formula & space group & theory & volume [Å³/atom] \\
\hline
orthorhombic Ga$_5$Mg & Cmmm & r2SCAN & 17.9 \\